DFT results

We ran HSE06-D3(BJ)//r2SCAN+rVV10 on MoO2Cl2 adsorbed on a full inhibitor layer of (dimethylamino)trimethylsilane (bound by SiMe3(NMe2) + F* → C2H6N* + SiC3H9F; 2.5 per nm²) on HfO2 (amorphous, 6.7 surface F per nm²) (simulation cell cross-section 1.19 nm²) (remark: not checked against measurements; includes a rearrangement of the surface; one patch of a glass that a learned potential made; the slab has a lower form) and found that its adsorption energy of the intact molecule, negative when bound is -1.38 eV.

When MoCl5 adsorbed on a full inhibitor layer of imidazole (bound by imidazole → C3H3N2* + ½ H2; 6.1 per nm²) on bare W(110) (1.48 nm² cell) is calculated with r2SCAN+rVV10 (remark: not checked against measurements; the adsorbed precursor is ionized, so this holds only at about one per cell), the adsorption energy of the intact molecule, negative when bound is -3.33 eV.

When bis(cyclopentadienyl)ruthenium adsorbed on α-cristobalite SiO2(101) with 4.9 Si-H per nm² (1.63 nm² cell) is calculated with HSE06-D3(BJ)//r2SCAN+rVV10 (remark: not checked against measurements), the adsorption energy of the intact molecule, negative when bound is -0.58 eV.

We ran r2SCAN+rVV10 on bis(ethylcyclopentadienyl)ruthenium adsorbed on bare copper(100) (simulation cell cross-section 1.01 nm²) (remark: crowded by its periodic images) and found that its adsorption energy of the intact molecule, negative when bound is -1.21 eV.

When MoCl5 adsorbed on a full inhibitor layer of diethyl disulfide (bound by Et2S2 → 2 C2H5S*; 2.8 per nm²), less one molecule per cell, on clean TiN(100) surface (simulation cell cross-section 1.78 nm²) is calculated with rev-vdW-DF2//r2SCAN+rVV10 (remark: not checked against measurements; the adsorbed precursor is ionized, so this holds only at about one per cell), the adsorption energy of the intact molecule, negative when bound is -1.45 eV.

When tetrakis(dimethylamido)hafnium adsorbed on a full inhibitor layer of (dimethylamino)trimethylsilane (bound by SiMe3(NMe2) → SiC3H9* + C2H6N*; 1.1 per nm²), less one molecule per cell, on Ru(0001)-(2×2)-O (0.25 ML, hcp sites) (simulation cell cross-section 1.76 nm²) is calculated with optB88-vdW//r2SCAN+rVV10 (remark: not checked against measurements), the adsorption energy of the intact molecule, negative when bound is -2.65 eV.